First-principles data

Within r2SCAN ΔSCF on r2SCAN+rVV10 geometries, a C atom (bonded to 3 H and C; one of 3 alike) of intact adsorbed Sc(MeCp)3 on (101)-oriented α-cristobalite SiO2 with a single-silanol surface concentration of 4.9 × 10¹⁴ cm⁻² (surface concentration Γ = 0.61 nm⁻²) (remark: not checked against measurements; partly dissociated, with a bond stretched by over 18%) is found to have a core-level C 1s binding-energy shift (relative to C bonded to 3 H and C in gaseous Sc(MeCp)3) of -0.41 eV, an initial-state part of the C 1s shift (relative to C bonded to 3 H and C in gaseous Sc(MeCp)3) of 0.08 eV and a final-state (screening) part of the C 1s shift (relative to C bonded to 3 H and C in gaseous Sc(MeCp)3) of -0.49 eV. A freestanding 0.84-nm-thick (100)-oriented thin film of ScAl in Pm-3m, cubic (5 atomic layers thick, Al-terminated top and bottom, current in the [011] direction at 300 K) was studied in RPBE on rescaled r2SCAN geometries (remark: not checked against measurements), where its ballistic electrical conductance per unit width with a rigid -0.2 eV shift of the Fermi level equals 5.98 G₀/nm, its ballistic electrical conductance per unit width with a rigid -0.1 eV shift of the Fermi level equals 6.15 G₀/nm, its ballistic electrical conductance per unit width with a rigid +0.1 eV shift of the Fermi level equals 4.99 G₀/nm and its ballistic electrical conductance per unit width with a rigid +0.2 eV shift of the Fermi level equals 4.15 G₀/nm. Within r2SCAN+rVV10, Ta/Co(0001) (single adatom, B step, triangular microfacet) (remark: this method missed its lab check on barriers) is found to have an energy barrier for adatom hops across the upper terrace of 0.236 eV, an edge-diffusion activation barrier at the lower step edge (hop mechanism) of 0.288 eV, an activation energy for hopping down over the step edge, starting at the upper edge of 1.310 eV, a Schwoebel barrier for hopping over the step edge (descent saddle less terrace saddle) of 1.230 eV, a downhill exchange barrier at the step, from the upper edge of 0.228 eV and an ES barrier for descent by exchange, E_saddle(step) − E_saddle(terrace) of 0.148 eV. Within LAK ΔSCF on r2SCAN geometries, an O atom (neighbours Ga at 1.85 Å (which has 3 O), Ga at 1.86 Å (6 O), Zn at 1.99 Å (4 O); 3.16 Å from the defect) at an O vacancy holding one H (charge -1; as H on metal; the missing O was bonded to 2 Ga and 1 Zn; nearest metals Ga at 1.5 Å, Ga at 1.5 Å, Zn at 2.0 Å, Zn at 3.8 Å and In at 3.8 Å) in amorphous form of InGaZnO4 (remark: not checked against measurements; a learned potential made the glass; metals trap two of the electrons, and in HSE06 such forms are almost never as stable as charge +1; without the cell's charged background, about 0.2 eV higher per unit of positive charge) is found to have an O 1s BE shift vs. mean O BE of the defect-free film of -0.36 eV.